Calculated properties

[ωB97M-V//PBE0-D3(BJ)] gas-phase reaction ZnH(NEt2) → ZnH2 + EtN=CHMe (remark: not checked against measurements): enthalpy of activation at 298 K (one step) = 166.4 kJ mol⁻¹, G_TS − G_reactants at 298 K and 1 bar, single step = 165 kJ mol⁻¹, G_TS − G_reactants at 500 K and 1 bar, single step = 163 kJ mol⁻¹, G_TS − G_reactants at 700 K and 1 bar, single step = 161 kJ mol⁻¹
[r2SCAN-D4//ωB97X-D3(BJ)] the gas-phase abstraction SiH3N(CH3)2 + CH3 → SiH3N(CH2)(CH3) + CH4 (remark: the same calculation in ωB97M-V missed its lab check on activation energies): ΔH‡ (298 K, doublet path, vs. separated reactants) = 19.3 kJ mol⁻¹
[ωB97M(2)//PBE0-D3(BJ)] the gas-phase reaction MoOF4 + SiH4 → Mo(O)HF3 + SiH3F (remark: not checked against measurements): enthalpy of activation at 298 K (one step, relative to separated reactants) = 91.4 kJ mol⁻¹
[ωB97M-V//PBE0-D3(BJ)] gas-phase reaction Bi(vinyl)3 → BiH(vinyl)2 + C2H2 (remark: not checked against measurements; spin-contaminated; a lower saddle may have been missed): enthalpy of activation at 298 K (one step) = 286.3 kJ mol⁻¹, G_TS − G_reactants at 298 K and 1 bar, single step = 280 kJ mol⁻¹, G_TS − G_reactants at 500 K and 1 bar, single step = 275 kJ mol⁻¹, G_TS − G_reactants at 700 K and 1 bar, single step = 270 kJ mol⁻¹
[ωB97M(2)//PBE0-D3(BJ)] the gas-phase reaction Rh(EtCp)(cod) + H2 → RhH(cod) + EtCpH, cod: 1,5-cyclooctadiene (remark: not checked against measurements; the saddle lies below the separated products; oxidative addition wasn't searched): enthalpy of activation at 298 K (one step, relative to separated reactants) = 177.0 kJ mol⁻¹
[PW6B95-D3(BJ)//ωB97X-D3(BJ)] gas-phase protolysis Ru(EtCp)2 + HCl → Ru(EtCp)Cl + EtCpH, EtCpH: 1-ethylcyclopentadiene (remark: the same calculation in ωB97M-V missed its lab check on activation energies; the saddle lies below the separated products): enthalpic barrier at 298 K from infinitely separated reactants along the singlet reaction path = 125.0 kJ mol⁻¹
[r2SCAN-D4//PBE0-D3(BJ)] gas-phase reaction MoCpEt(CO)3 + NH3 → MoCp(NH2)(CO)3 + C2H6 (remark: not checked against measurements; the barrier from the reactants' complex may be much higher): enthalpy of activation at 298 K (one step, relative to separated reactants) = 206.7 kJ mol⁻¹
[PBE0-D3(BJ)] gas-phase reaction Ti(OtBu)4 + H2S → Ti(OtBu)3(SH) + tBuOH (remark: not checked against measurements; the saddle lies below the separated products; the barrier from the reactants' complex may be much higher): enthalpy of activation at 298 K (one step, relative to separated reactants) = 22.3 kJ mol⁻¹, entropy of activation at 298 K and 1 bar (elementary step, from separated reactants) = -173 J/(mol K)
[ωB97M-V//PBE0-D3(BJ)] gas-phase reaction Si5H12 + HF → Si(SiH3)3F + SiH4 (remark: not checked against measurements; the barrier from the reactants' complex may be much higher): enthalpy of activation at 298 K (one step, relative to separated reactants) = 159.8 kJ mol⁻¹, Gibbs free energy of activation at 298 K and 1 bar (one step, relative to separated reactants) = 198 kJ mol⁻¹, Gibbs free energy of activation at 500 K and 1 bar (one step, relative to separated reactants) = 222 kJ mol⁻¹, Gibbs free energy of activation at 700 K and 1 bar (one step, relative to separated reactants) = 245 kJ mol⁻¹
[ωB97M-V//ωB97X-D3(BJ)] gas-phase proton-transfer reaction SiHCl3 + CH3OH → SiHCl2OCH3 + HCl (remark: this method missed its lab check on activation energies): enthalpic barrier at 298 K from infinitely separated reactants along the singlet reaction path = 46.3 kJ mol⁻¹
[r2SCAN-D4//ωB97X-D3(BJ)] the gas-phase protolysis AlH(CH3)2 + HI → AlH(CH3)I + CH4 (remark: the same calculation in ωB97M-V missed its lab check on activation energies): enthalpic barrier at 298 K from infinitely separated reactants along the singlet reaction path = -15.3 kJ mol⁻¹
[CCSD(T)//ωB97X-D3(BJ)] gas-phase ligand-exchange reaction BCl3 + SiH2I2 → BCl2I + SiH2ClI (remark: not checked against measurements; its basis overbinds saddles with such heavy atoms, so the barrier is probably too low): enthalpic barrier at 298 K from infinitely separated reactants along the singlet reaction path = 121.7 kJ mol⁻¹
[r2SCAN-D4//ωB97X-D3(BJ) (ωB97X-V for some structures)] gas-phase ligand-exchange reaction MoOCl4 + Zn(C2H5)2 → MoO(C2H5)Cl3 + Zn(C2H5)Cl (remark: not checked against measurements): enthalpic barrier at 298 K from infinitely separated reactants along the singlet reaction path = -31.2 kJ mol⁻¹
[ωB97M-V//ωB97X-D3(BJ)] gas-phase protolysis Ir(EtCp)(cod) + HCOOH → Ir(HCOO)(cod) + EtCpH, EtCpH: 1-ethylcyclopentadiene, cod: 1,5-cyclooctadiene (remark: this method missed its lab check on activation energies): enthalpic barrier at 298 K from infinitely separated reactants along the singlet reaction path = 110.6 kJ mol⁻¹
[PBE0-D3(BJ)//ωB97X-D3(BJ) (ωB97X-V for some structures)] gas-phase ligand-exchange reaction MoCl5 + SiH2Cl2 → MoHCl4 + SiHCl3 (remark: not checked against measurements): ΔH‡ (298 K, doublet path, vs. separated reactants) = 33.9 kJ mol⁻¹
[r2SCAN-D4//PBE0-D3(BJ)] the gas-phase reaction VO(OiPr)3 + H2O → VO(OH)(OiPr)2 + iPrOH (remark: not checked against measurements; the barrier from the reactants' complex may be much higher): enthalpy of activation at 298 K (one step, relative to separated reactants) = 34.4 kJ mol⁻¹
[r2SCAN-D4//PBE0-D3(BJ)] gas-phase reaction CoCl2(tmeda) + HF → CoFCl(tmeda) + HCl, tmeda: tetramethylethylenediamine (remark: not checked against measurements; the saddle lies below the separated products; the barrier from the reactants' complex may be much higher): enthalpy of activation at 298 K (one step, relative to separated reactants) = 2.9 kJ mol⁻¹
[PBE0-D3(BJ)//ωB97X-D3(BJ)] gas-phase reaction Ti(N(CH3)2)4 + Si(OH)(NH2)3 → Ti(OSi(NH2)3)(N(CH3)2)3 + HN(CH3)2, second reactant: a molecular model of a silanol on nitride; surface modeled: silicon nitride (remark: not checked against measurements): enthalpic barrier at 298 K from infinitely separated reactants along the singlet reaction path = -23.6 kJ mol⁻¹
[RPBE//PBE0-D3(BJ)] the gas-phase reaction Al(CH2CHCH2)(CH3)2 → Al(CH3) + CH3CH2CHCH2 (remark: the same calculation in ωB97M-V missed its lab check on main-group barriers): activation enthalpy at 298 K (one step) = 231.5 kJ mol⁻¹
[r2SCAN-D4//ωB97X-D3(BJ)] gas-phase protolysis IrCp(CO)2 + CH3OH → Ir(CH3O)(CO)2 + CpH (remark: the same calculation in ωB97M-V missed its lab check on activation energies; the saddle lies below the separated products): enthalpic barrier at 298 K from infinitely separated reactants along the singlet reaction path = 61.5 kJ mol⁻¹
[ωB97M-V//PBE0-D3(BJ)] gas-phase reaction AlH2(CH3) → AlH(CH2) + H2 (remark: this method missed its lab check on main-group barriers): activation enthalpy at 298 K (one step) = 296.2 kJ mol⁻¹
[ωB97M(2)//PBE0-D3(BJ)] gas-phase reaction Al(N(CH3)2)2(Me-amd) → AlH(N(CH3)2)(Me-amd) + CH3NCH2, Me-amd: N,N'-dimethylacetamidinate (remark: the same calculation in ωB97M-V missed its lab check on main-group barriers): activation enthalpy at 298 K (one step) = 214.2 kJ mol⁻¹
[ωB97M(2)//PBE0-D3(BJ)] gas-phase reaction ZnCp2 + H2O → ZnCp(OH) + CpH (remark: not checked against measurements; the barrier from the reactants' complex may be much higher): enthalpy of activation at 298 K (one step, relative to separated reactants) = 26.5 kJ mol⁻¹
[ωB97M-V//ωB97X-D3(BJ)] gas-phase oxidative addition Pt(CH3)2(cod) + CH3OH → PtH(CH3O)(CH3)2(cod), cod: 1,5-cyclooctadiene (remark: this method missed its lab check on activation energies; part of the path wasn't followed, so the barrier may be higher): enthalpic barrier at 298 K from infinitely separated reactants along the singlet reaction path = 189.8 kJ mol⁻¹
[PW6B95-D3(BJ)//ωB97X-D3(BJ)] gas-phase reaction MoO2Br2 + C6H5OH → MoO(OC6H5)(OH)Br2, second reactant: a molecular model of a phenolic hydroxyl; surface modeled: an oxidised carbon mask, or a resist (remark: not checked against measurements): enthalpic barrier at 298 K from infinitely separated reactants along the singlet reaction path = 70.6 kJ mol⁻¹
[CCSD(T)//PBE0-D3(BJ)] the gas-phase reaction Si2H6 + H2O → SiH3(OH) + SiH4 (remark: not checked against measurements; the barrier from the reactants' complex may be much higher): enthalpy of activation at 298 K (one step, relative to separated reactants) = 172.0 kJ mol⁻¹
[PBE0-D3(BJ)//ωB97X-D3(BJ)] the gas-phase reaction HfI4 + B(OH)(OSiH3)2 → Hf(OB(OSiH3)2)I3 + HI, second reactant: a molecular model of boron's hydroxyl; surface modeled: silica (remark: not checked against measurements; another of the model's groups binds in the highest saddle, which may lie too low): enthalpic barrier at 298 K from infinitely separated reactants along the singlet reaction path = 6.1 kJ mol⁻¹
[PW6B95-D3(BJ)//ωB97X-D3(BJ)] gas-phase ligand-exchange reaction SiCl4 + SiH3N(CH3)2 → SiCl3N(CH3)2 + SiH3Cl (remark: not checked against measurements; part of the path wasn't followed, so the barrier may be higher): enthalpic barrier at 298 K from infinitely separated reactants along the singlet reaction path = 62.2 kJ mol⁻¹
[ωB97M-V//PBE0-D3(BJ)] gas-phase reaction W(NEtMe)6 + NH3 → W(NH2)(NEtMe)5 + HNEtMe (remark: not checked against measurements; the barrier from the reactants' complex may be much higher): enthalpy of activation at 298 K (one step, relative to separated reactants) = 253.3 kJ mol⁻¹, Gibbs free energy of activation at 298 K and 1 bar (one step, relative to separated reactants) = 309 kJ mol⁻¹, Gibbs free energy of activation at 500 K and 1 bar (one step, relative to separated reactants) = 345 kJ mol⁻¹, Gibbs free energy of activation at 700 K and 1 bar (one step, relative to separated reactants) = 381 kJ mol⁻¹
[ωB97M-V//PBE0-D3(BJ)] the gas-phase reaction SiMe3(vinyl) → SiHMe3 + C2H2 (remark: not checked against measurements): enthalpy of activation at 298 K (one step) = 367.6 kJ mol⁻¹, G_TS − G_reactants at 298 K and 1 bar, single step = 366 kJ mol⁻¹, G_TS − G_reactants at 500 K and 1 bar, single step = 364 kJ mol⁻¹, G_TS − G_reactants at 700 K and 1 bar, single step = 363 kJ mol⁻¹
[PBE0-D3(BJ)//ωB97X-D3(BJ)] gas-phase protolysis Ru(C2H5)Cp(CO)2 + HI → RuCpI(CO)2 + C2H6 (remark: the same calculation in ωB97M-V missed its lab check on activation energies): enthalpic barrier at 298 K from infinitely separated reactants along the singlet reaction path = 49.0 kJ mol⁻¹
[CCSD(T)//PBE0-D3(BJ)] gas-phase reaction InMe2Cl + NH3 → InMeCl(NH2) + CH4 (remark: not checked against measurements; the barrier from the reactants' complex may be much higher): enthalpy of activation at 298 K (one step, relative to separated reactants) = 88.5 kJ mol⁻¹